First-principles data

Crystal, Symmetry, System, Functional, Remark, Energy relative to the ferromagnetic start [meV per Mn atom]
Mn2 S6 Ta1, C2/m, antiferromagnetic order between adjacent (010) planes, vdW-DF-cx, doubtful: it includes the strain energy of another functional's geometry, 130.4
Ag3 Mn1 Se4, I4̄2m, antiferromagnetic order between adjacent (001) planes, r2SCAN meta-GGA, doubtful: it includes the strain energy of another functional's geometry, 39.46
Al1 Ga1 Ge2 Mn2, Imma, antiferromagnetic order between adjacent (110) planes, r2SCAN meta-GGA, doubtful: it includes the strain energy of another functional's geometry, 63.20
Cd4MnPd5, P4/mmm, spins alternating (001) planes, DFT (PBEsol), doubtful, 26.61